| crystal | system | functional | remark | O K-edge XANES peak height (absolute cross section, peak 1 of 3) [Mb] | O K-edge absorption cross section at the 2nd of 3 peaks [Mb] | photoabsorption cross-section σ at the 3rd of 3 O K-edge peaks [Mb] |
|---|---|---|---|---|---|---|
| In-Ga-Zn oxide (amorphous, 2:3:1 metal atomic ratio) | O atom (neighbours Ga at 1.91 Å (which has 5 O), In at 2.05 Å (5 O), In at 2.05 Å (5 O)), sample 4, generated by quenching, no defect introduced, smeared by 1 eV, energy axis anchored to the peak position measured for ZnO | r2SCAN with half a core hole | not checked against measurements; a learned potential made the glass | 0.90 | 1.39 | 0.41 |